First-principles data

## Ru(Me-amd)2(CO)2 adsorbed on Ru(10-15) precovered with 5.9 CO per nm², 1.69 nm² cell, Me-amd: N,N'-dimethylacetamidinate
rev-vdW-DF2 results
net Bader charge on the adsorbate: -0.65 e
work function change on adsorption: -1.57 eV
highest harmonic wavenumber of the adsorbate: 3078 cm-1

## MoO(CH₂CHCHCH₂)/Mo(110)
rev-vdW-DF2 results
remark: close to its periodic image, so may depend on the cell's size
net Bader charge on the adsorbate: -1.90 e
work function change on adsorption (one adsorbate per 1.12 nm²): -0.83 eV
highest harmonic wavenumber of the adsorbate: 3053 cm-1

## SiMe3Cl adsorbed on α-cristobalite SiO2(101) with 4.9 single silanols per nm², 0.61 intact molecules per nm²
r2SCAN+rVV10 results
net Bader charge on the adsorbate: 0.04 e
vacuum level shift on adsorption: -0.52 eV